Calculated properties

formula  space group  case  functional  result  experiment
ordered Ta0.5Nb0.5C  -  thin (10-10)-oriented layer, ≈8 Å thick, C → Ge substitution at the outermost C sites  DFT-PBE  density of states within about 0.2 eV of the Fermi energy 0.795 states/eV per atom  -
Ni3Fe  -  thin (111)-oriented layer, ≈8 Å thick, Ni → Co substitution at the outermost Ni sites  DFT-PBE  density of states within about 0.2 eV of the Fermi energy 1.006 states/eV per atom; maximum site-projected spin moment 2.817 Bohr magnetons  -
NiAs-type CrSb  -  -  AM05  density of states within about 0.2 eV of the Fermi energy 0.579 states/eV per atom; ⟨vF⟩ 4.575 10⁵ m/s; spin polarization P close to the Fermi level 28.51 %; maximum site-projected spin moment 2.779 Bohr magnetons  ordered moment = 2.8 μB (NiAs type, for Cr, neutron diffraction)
GaTaTe4  #10  ultrathin sheet, 1-layer slab  PBE+rVV10L  density of states within about 0.2 eV of the Fermi energy 0.387 states/eV per atom  -
FeIrAl2  Fm-3m  -  DFT-PBEsol  density of states within about 0.2 eV of the Fermi energy 0.653 states/eV per atom; ⟨vF⟩ 3.938 10⁵ m/s; spin polarization P close to the Fermi level -25.17 %; maximum site-projected spin moment 0.207 Bohr magnetons  -
ThWB4 (010)  #65  4.8 Å thin film  r2SCAN+SOC  density of states within about 0.2 eV of the Fermi energy 0.814 states/eV per atom  -
B19 TiPt (001)  -  9.6 Å thin film  DFT-PBEsol  density of states within about 0.2 eV of the Fermi energy 1.110 states/eV per atom  -
Pd  -  (10-10) film, about 9 Å thick  WC  density of states within about 0.2 eV of the Fermi energy 1.648 states/eV per atom  -
In (001)  #220  5.6 Å thin film  DFT (LDA)  density of states within about 0.2 eV of the Fermi energy 0.470 states/eV per atom  -
Ti5Nb (010)  #8  8.5 Å thin film  optB88-vdW  density of states within about 0.2 eV of the Fermi energy 1.473 states/eV per atom  -
ZrN  -  thin (10-10)-oriented layer, ≈8 Å thick, Zr → Nb substitution at the outermost Zr sites  DFT-PBE  density of states within about 0.2 eV of the Fermi energy 0.385 states/eV per atom  -
CrB-type NiB  -  -  DFT-PBE  density of states within about 0.2 eV of the Fermi energy 0.286 states/eV per atom; ⟨vF⟩ 4.543 10⁵ m/s  -
AuGa (100)  #62  6.2 Å thin film  DFT-r2SCAN  density of states within about 0.2 eV of the Fermi energy 0.343 states/eV per atom  -
ThSb  -  thin (001)-oriented layer, film thickness ~13 Å  r2SCAN+rVV10  density of states within about 0.2 eV of the Fermi energy 0.675 states/eV per atom  -
RuIrNiSi6  #44  -  DFT-PBEsol  density of states within about 0.2 eV of the Fermi energy 0.360 states/eV per atom  -
Li2AlGa2As (11-20)  #156  6.4 Å thin film  DFT-PBEsol  density of states within about 0.2 eV of the Fermi energy 0.375 states/eV per atom  -